Computed values

## ordered Cd0.75Hg0.25Te (space group P-43m, no. 215)
RPBE results
excess enthalpy over a mechanical mixture of F-43m CdTe and F-43m HgTe: 3.445 meV/atom

## MgZnO2 (space group P4/mmm), (110) surface, 6.4 Å film
LDA results
computed energy band gap: 1.20 eV
measured: Mg0.5Zn0.5O (alloy): band gap 4.5 eV (film)

## W3MoSe8 (space group P-6m2), Cr substituting for W (site 2 of 2), 1 in 9
rev-vdW-DF2 results
remark: doubtful
lattice parameter along the a axis: 3.296 Å
c: 26.08 Å
⟨dNN⟩ (dopant site, 6-fold coordination): 2.464 Å
change in cell volume per atom: -0.667 %

## GeSi3C4 (space group P3m1), neutral C vacancy (site 4 of 4), 32-atom cell, from the pure elements
GGA-PBE results
energy of formation: 3.88 eV

## TiTaAl6(010) slab (space group C2/m, no. 12), 7.6 Å thick film
GGA-PBE results
remark: doubtful: it includes the strain energy of another functional's geometry
E_surf: 1.99 J m-2

## Rb2LiAu3 (space group P-3m1, no. 164)
r²SCAN+SOC results
remark: doubtful: the gap is so narrow that the bands may be inverted
electron effective mass: 0.43 m₀

## HfGeO4 (space group Cmmm), (100) surface, 16.5 Å film
r²SCAN results
E_surf: 1.15 J m-2

## rokühnite (H4FeO2Cl2)
PBEsol+U results
remark: doubtful: it relaxed to a cell whose proportions differ from the given one's by over 8%
maximum atom-resolved spin moment: 3.704 μ_B